{"formula": "AlN (aluminum nitride)", "case": "N–Sc complex (N_i–Sc_Al), charge 0, spin 1/2, about Cs symmetry, nucleus: N with 1 N at 1.34 Å, 2 Al at 1.81 to 2.03 Å and 1 Sc at 2.08 Å, part of the defect and with the most spin, mean of 2 alike", "xc": "PBEsol on HSE06 geometries", "isotropic ¹⁴N hfcc [MHz]": 11.5, "¹⁴N anisotropic hyperfine constant b (A∥ = a + 2b) [MHz]": 19.8, "¹⁴N NQCC [MHz]": -3.74, "local spin population from Voronoi analysis [electrons]": 0.375}